Calculated properties

[PBEsol on rescaled r²SCAN geometries (VASP)] scandium trialuminide (Al3Sc) (#221), substitutional Pd solute on the Al site at a coherent (111) twin boundary, a mirror twin, relative to its site in the bulk (remark: not checked against measurements): E_seg (0.0 Å from the fault midplane, coordinated by 8 Al + 4 Sc) = -0.128 eV, E_seg (2.3 Å from the fault midplane, coordinated by 8 Al + 4 Sc) = 0.082 eV
[r²SCAN (VASP)] elemental silver (Ag) (#225), substitutional Sn solute on the Ag site at a coherent (111) twin boundary, relative to its site in the bulk (remark: not checked against measurements): segregation energy in a hexagonally stacked layer 0.0 Å from the fault centre = -0.025 eV, relative energy of the site with local cubic stacking at a distance of 2.4 Å from the middle of the fault = -0.009 eV, relative energy of the site with local cubic stacking at a distance of 4.8 Å from the middle of the fault = 0.000 eV
[HSE06 on r²SCAN geometries (VASP)] InP (F-43m), interstitial Li at the coherent twin boundary on (111), a rotation twin, charge +1, relative to its lowest site in the bulk on the polar fault's lower-energy side (remark: not checked against measurements; uncertain by about 0.005 eV from the potential step across the fault): site energy E_site for a position adjacent to 4 P and offset 3.0 Å from the middle of the fault toward the anion-polar face = 0.007 eV, site energy E_site for a position adjacent to 4 P and offset 3.9 Å from the middle of the fault toward the cation-polar face = -0.004 eV
[PBEsol on rescaled r²SCAN geometries (VASP)] aluminium nitride (AlN) (#216), interstitial Na atom at an intrinsic stacking fault (ISF) on (111), charge +1, relative to its lowest site in the bulk on the polar fault's lower-energy side (remark: not checked against measurements; uncertain by about 0.02 eV from the potential step across the fault): site energy at 1.2 Å from the fault center toward the cation face, next to 6 N and 3 Al = -1.003 eV
[PBEsol on rescaled r²SCAN geometries (VASP)] carbon (C) (#227), Sb substituting for C at an intrinsic stacking fault (ISF) on (111), charge 0, with its carrier, as in a heavily doped crystal, relative to its site in the bulk (remark: not checked against measurements): segregation energy in a hexagonally stacked layer 0.3 Å from the fault centre = -0.608 eV, segregation energy in a hexagonally stacked layer 1.8 Å from the fault centre = -0.214 eV
[PBEsol on rescaled r²SCAN geometries (VASP)] boron monophosphide (BP) (#216), substitutional Be solute on the B site at a coherent (111) twin boundary, a rotation twin, charge -1, relative to its site in the bulk on the polar fault's lower-energy side (remark: not checked against measurements; uncertain by about 0.005 eV from the potential step across the fault): site energy at 1.0 Å from the fault center toward the anion face (hexagonal stacking) = -0.025 eV, E_site at d = 1.6 Å from the fault center (cation-face side, cubic layer) = -0.050 eV
[RPBE on rescaled r²SCAN geometries (VASP)] gold (Au) (#225), substitutional La solute on the Au site at a coherent (111) twin boundary, relative to its site in the bulk (remark: not checked against measurements): segregation energy in a hexagonally stacked layer 0.0 Å from the fault centre = -0.066 eV, relative energy of the site with local cubic stacking at a distance of 2.4 Å from the middle of the fault = -0.043 eV
[RPBE on rescaled PBEsol geometries] Cu (Fm-3m), solute Pb on the (111) surface, unreconstructed, with the B step (close-packed, with a triangular microfacet), on the vicinal (332) surface with terraces 11.7 Å wide, one Pb per 7.6 Å of step, relative to Pb in place of a top-layer Cu atom in the terrace's middle (remark: not checked against measurements; sensitive to the k-mesh): relative energy of the solute on a step-edge Cu lattice site = -0.33 eV, site energy E_site of an impurity substituting for an outermost-layer Cu atom at the bottom of the step = 1.19 eV, energy of the adatom site at the step, with the extra Cu atom at its bulk chemical potential = -0.17 eV, site energy of the solute adsorbed on the terrace, with a bulk reservoir for the extra copper atom = 0.26 eV